When gaseous Sn(dmae)2 (name: bis(2-dimethylaminoethoxo)tin) is calculated with ωB97M-V//ωB97X-D3(BJ), the rms radius of the hole orbital for vertical ionization is 2.2 angstrom.